Computed values

With DFT-PBEsol, we obtain for Mo4TaTi [Cmmm] a density of electronic states g(E) within roughly 0.2 eV on either side of the Fermi level of 0.573 states/eV per atom, a Voigt–Reuss–Hill shear modulus of 107.9 GPa, a Young's modulus (Voigt–Reuss–Hill average) of 280.9 GPa, a Drude plasma energy ħω_p averaged over directions of 6.731 eV, a ρ_0λ averaged over transport directions of 7.871 10⁻¹⁶ Ω m² and a Poisson's ratio (Voigt–Reuss–Hill average) of 0.301. Calculations on PdNiSi [P42/mmc] with DFT-PBEsol yield a C33 of 237.8 GPa, a C44 of 57.52 GPa, a Drude plasma energy ħω_p averaged over directions of 6.244 eV, an ab-plane unscreened plasma frequency of 5.413 eV, a Drude plasma energy ħω_p along the c axis of 7.640 eV and a ρ_0λ averaged over transport directions of 10.49 10⁻¹⁶ Ω m². With DFT (LDA), we obtain for BiPdCa [F-43m] a bulk modulus of 72 GPa. With DFT-r2SCAN, we obtain for ordered Cs0.25K0.25Rb0.5LiTe [I4mm] (remark: without LO-TO splitting) a highest phonon wavenumber at q = 0 (without LO–TO splitting) of 318 cm-1. With DFT-HSE06, we obtain for HfGeSi2O8 [Immm] a calculated band gap of 4.61 eV. With MACE-MPA-0 (machine-learned potential), we obtain for Cu8Co [I4/mmm] (remark: without LO-TO splitting) a highest phonon wavenumber at q = 0 (without LO–TO splitting) of 209 cm-1. With PET-OMAD-S (machine-learned potential), we obtain for Ag2La2O5 [C2/m] (at 2 GPa) (remark: without LO-TO splitting) a highest phonon wavenumber at q = 0 (without LO–TO splitting) of 528 cm-1. Calculations on Sr2AgAs [Fm-3m] with BEEF-vdW (remark: without LO-TO splitting) yield a highest phonon wavenumber at q = 0 (without LO–TO splitting) of 116 cm-1. With DD-RSH-CAM, we obtain for Sn2BaTe3 [C2/c] a calculated smallest valence-to-conduction band gap at the same k-point of 1.666 eV. Calculations on InVSbF6 [P3] (-1% biaxial strain in the (0001) plane) with SCAN+rVV10 yield a highest spin moment of any atom of 2.654 μB. Calculations on AlAuS2 [I-42d] with rSCAN yield an electron effective mass m* of 0.20 m_0. With optB88-vdW, we obtain for Ti2ZrMg3N6 [C2/m] a hole eff. mass (directional harmonic avg.) of 0.439 m_0 and an enthalpy of mixing ΔH_mix from the R-3m end members MgTiN2 and MgZrN2 of 21.07 meV atom⁻¹.